| Crystal | Symmetry | Functional | Result |
|---|---|---|---|
| Rb₂NaLiS₂ | Ibam, #72 | r2SCAN+rVV10 shifted to the HSE06 gap | static refractive index n(0) 1.88; high-frequency relative permittivity 3.54; RI at 589 nm 1.95; zero-frequency electronic birefringence Δn(0) 0.016; birefringence Δn at 589 nm 0.019; Abbe's number 19 |
| AgCd₂AlO₄ | I4̄2m, #121 | r2SCAN shifted to the HSE06 gap | static refractive index n(0) 2.01; high-frequency relative permittivity 4.05; RI at 589 nm 2.18; zero-frequency electronic birefringence Δn(0) 0.018; birefringence Δn at 589 nm 0.191; photon energy hν at the 1 per micron onset of direct absorption 1.81 eV |
| Ba₃EuI₈ | I4/mmm, #139 | r2SCAN+rVV10 shifted to the HSE06 gap | static refractive index n(0) 1.85; high-frequency relative permittivity 3.43; RI at 589 nm 1.89; zero-frequency electronic birefringence Δn(0) 0.000; birefringence Δn at 589 nm 0.000; Abbe's number 33 |
| LiCu₂AsSe₄ | I4̄2m, #121 | r2SCAN shifted to the HSE06 gap | static refractive index n(0) 3.35; high-frequency relative permittivity 11.3; RI at 589 nm 2.30; zero-frequency electronic birefringence Δn(0) 0.307; birefringence Δn at 589 nm 0.214; photon energy hν at the 1 per micron onset of direct absorption 0.93 eV |